Calculated properties

1. La₂Zn₃GaGe₄ [C222], point defect Sr_La, 1 of 6 replaced: GAM electronic density of states near the Fermi level (within about 0.4 eV) 0.421 states/eV per atom
2. BeCdSn₂As₄ [I-4]: PET-OMat-S+D3(BJ) (machine-learned potential) cell volume per atom 24.9 Å³ per atom
3. AlBiS₂ [P2/c], (001) face, thickness t = 11.8 Å: hybrid DFT (HSE06) (remark: doubtful: it includes the strain energy of another functional's geometry) surface energy 0.30 J m⁻²
4. YMn₄Si₂ [Cmmm]: r2SCAN-L (remark: doubtful: it includes the strain energy of another functional's geometry) formation enthalpy -0.42 eV/atom
5. SrSn₂Ge₂ [P-3m1], (10-11) face, thickness t = 10.6 Å: DFT (LDA) (remark: doubtful) electronic density of states near the Fermi level (within about 0.2 eV) 0.392 states/eV per atom
6. LaYNi₄Sn₂ [P-6m2], (11-20) face, thickness t = 6.5 Å: hybrid DFT (HSE06) electronic density of states near the Fermi level (within about 0.2 eV) 0.520 states/eV per atom
7. Fe₂Si [P4/mmm], (101) face, thickness t = 10.5 Å: vdW-DF2 vacuum work function 4.37 eV
8. Ce2N2Se [P-3m1], (10-11) surface, 12.1 Å film: r2SCAN+D3(BJ)-ATM EA 1.68 eV
9. K₂Cd₂F₂Br₃Cl [Pm]: PBEsol+D3 effective mass of electrons 0.44 mₑ
10. TiSi2-type RuAl₂: r2SCAN+D3(BJ)-ATM calculated energy of the lowest unoccupied state relative to the highest occupied state 0.170 eV
11. LaCuNiGe2 [P4/nmm]: r2SCAN+rVV10 cell volume per atom 17.3 Å³ per atom
12. CuPtF₆ [P-1]: mBEEF calculated energy of the lowest unoccupied state relative to the highest occupied state 0.970 eV